Q: What does DFT (r2SCAN) give for Zr-site Au in Ruddlesden-Popper Ba2ZrO4 (1-in-5 replacement)?
A: The net spin magnetisation per cell is 1 μ_B and the maximum spin magnetic moment on a single atom is 0.420 μ_B.

Q: What does N12 give for neutral vanadium on the Ni site (site 5 of 5) in VMnNi14 (P4/mmm) (32-site supercell, all Δμ = 0 relative to the elemental phases) (remark: doubtful: it includes the strain energy of another functional's geometry)?
A: The energy of formation is -0.6 eV.

Q: What does optB86b-vdW give for the (010) facet of Pb2CdSe2Te (Immm) (slab thickness = 12.1 Å)?
A: The E_vac − E_VBM is 4.5 eV.

Task: estimate the hybrid DFT (HSE06) result for the (010) facet of Ti2WCu4Al (P21/m) (slab thickness = 8.3 Å).
Answer: DOS within ~0.2 eV of EF 0.372 states/eV per atom